First-principles data

Formula & Space group & Functional & Compression modulus [GPa] \\
\hline
cubic Ti$_6$ZnSi & Pm$\bar{3}$, No. 200 & HSEsol & 138 \\